First-principles data

| crystal | symmetry | case | method | remark | result |
|---|---|---|---|---|---|
| YAu2Ga2 | P4/nmm | - | HSE06 | - | computed band gap 0.00 eV |
| ordered W0.5Mo0.5CuAl4 | P312 | neutral vacant copper site (Va_Cu) (next to 9 Al and 3 Mo), calculated in a cell of 36 atoms | HSE06 | - | density of states within about 0.4 eV of the Fermi level 0.447 states/eV per atom |
| ordered PbTe0.25Se0.75 | C2/m | - | PBEsol | - | formation energy -0.44 eV/atom |
| Ti4Co | I4/m | Fe substituting for Co, 1 in 5 | PBEsol | - | substitution energy 0.06 eV |
| Sc4PdZnGa2 | - | (11-20)-oriented slab, ~9 Å thick ({110} of the parent cubic lattice), outermost Ga replaced by In | r2SCAN | - | computed band gap 0.00 eV |
| Rb3CrO8 | I-42m | molybdenum replacing chromium (Mo_Cr), 1/4 substitution | r²SCAN+rVV10 | doubtful: it includes the strain energy of another functional's geometry | substitution energy -0.17 eV |
| BaMg3La2 | P4/mmm | (101) surface, 11.4 Å film | r²SCAN+D3(BJ) | - | work function 2.85 eV |
| BaPdInSn2 | - | (100) film, about 10 Å thick (on the ordered crystal's own axes), with Cd for the outermost In | HSE06 | - | computed band gap 0.00 eV |
| ScHf2N3 | P-3m1 | (10-10) surface, 8.2 Å film | PBEsol | - | density of states within about 0.2 eV of the Fermi level 0.348 states/eV per atom |
| RbNaMgO2 | - | (001) film, about 9 Å thick (on the ordered crystal's own axes), with Cs for the outermost Rb | HSE06 | - | computed band gap 2.69 eV |
| LaAlO3 | C2/c | (010) surface, 9.8 Å film | r2SCAN | - | mean distance to the nearest neighbour 1.865 Å; distance between the film's outermost nuclei 9.481 Å; shortest distance between two atoms 1.723 Å |
| GaAl2N2P | P3m1 | neutral native phosphorus interstitial (P_i), calculated in a cell of 24 atoms | LDA | - | density of states within about 0.4 eV of the Fermi level 0.088 states/eV per atom |
| Ru4SeCl9Br2 | Cm | dopants close together | HSE06+D3(BJ) | - | density of states within about 0.4 eV of the Fermi level 0.221 states/eV per atom |
| Au3Al3Se5S | Cm | - | r²SCAN+SOC | doubtful | hole mass (harmonic mean over directions) 0.549 m_e |
| ordered Mg0.5Hg0.5Se | Cm | (010) slab, 8.6 Å thin film | r2SCAN | - | electron affinity 4.28 eV |
| Sc6InN7 | R-3 | neutral Sc vacancy, 28-atom cell | BLYP | doubtful: the moment doesn't fit the electron count, so bands are partly filled on this k-mesh | net spin moment of the cell 1.511 μB; largest spin moment on one atom 0.356 μB |
| Cu2HgSiS2Se2 | P1 | - | M05-2X | - | computed band gap 3.88 eV |
| Sr3InAlSi2 | Imm2 | (010) slab, 9.5 Å thin film | HSE06 | - | density of states within about 0.2 eV of the Fermi level 0.377 states/eV per atom |
| B5PAs2Sb2 | Imm2 | (010) slab, 6.9 Å thin film | r2SCAN | - | mean distance to the nearest neighbour 2.053 Å; distance between the film's outermost nuclei 6.262 Å; shortest distance between two atoms 1.888 Å |
| rutile IrO2 | - | lutetium replacing iridium (Lu_Ir), 1/8 substitution | BLYP | - | density of states within about 0.4 eV of the Fermi level 0.543 states/eV per atom |
| Cs2RbIn9 | I-4m2 | - | PET-MAD-S 1.6 (machine-learned potential) | - | shear modulus (Hill average) 14.01 GPa; Young's modulus (Hill average) 35.52 GPa; elastic constant C11 46.60 GPa; elastic constant C12 12.91 GPa; elastic constant C13 14.78 GPa; elastic constant C33 51.30 GPa |
| YCu4AlGa | I-4m2 | - | vdW-DF-C09 | doubtful: it includes the strain energy of another functional's geometry | energy of mixing from YCu4Al2 and YCu4Ga2 in the I4/mmm structure -6.506 meV/atom |
| YScSe2 | P-3m1 | - | HSE06 | - | computed band gap 0.00 eV |
| VMo2B2 | P4/mbm | - | PBEsol | - | lowest optical phonon at the zone centre (negative if imaginary) 144.1 cm⁻¹ |